First-principles data

amorphous InGaZnO_x (In/Ga/Zn molar ratio 3/1/1), Zn atom (bonded to 4 O at 1.84 to 2.17 Å), melt-quench model no. 5, without defects
functional: HSE06 on r2SCAN geometries
remark: such values missed their lab check; a learned potential made the glass
quadrupole coupling C_Q of ⁶⁷Zn: -33.8 MHz

amorphous In-Ga-Zn oxide (In:Ga:Zn = 1:1:2), Zn atom (bonded to 4 O and 1 H; to 4 O without the defect; 1.78 Å from the defect) at interstitial H (charge -1; as H on metal; nearest metals Ga at 1.7 Å, Zn at 1.8 Å, Zn at 2.3 Å, Ga at 2.4 Å and Ga at 3.5 Å)
functional: LAK on r2SCAN geometries
remark: such values missed their lab check; a learned potential made the glass; usually not the lowest form at this charge
quadrupole coupling C_Q of ⁶⁷Zn: 14.7 MHz

amorphous InGaZnO_x (In/Ga/Zn molar ratio 1/3/6), Zn atom (bonded to 4 O at 1.92 to 1.99 Å), melt-quench model no. 7, without defects
functional: r2SCAN
remark: such values missed their lab check; a learned potential made the glass
quadrupole coupling C_Q of ⁶⁷Zn: 16.0 MHz
field-gradient asymmetry η: 0.83

a-InGaZnO4 (cooling rate 3 K/ps), Zn atom (bonded to 3 O; 3.97 Å from the defect) at interstitial H (charge -1; as a hydroxyl; nearest metals Ga at 2.4 Å, Ga at 2.4 Å, Zn at 2.6 Å, Ga at 3.2 Å and Ga at 3.3 Å)
functional: HSE06 on r2SCAN geometries
remark: such values missed their lab check; a learned potential made the glass; it may ionize in a larger cell; metals trap two of the electrons, and in HSE06 such forms are almost never as stable as charge +1
quadrupole coupling C_Q of ⁶⁷Zn: 52.5 MHz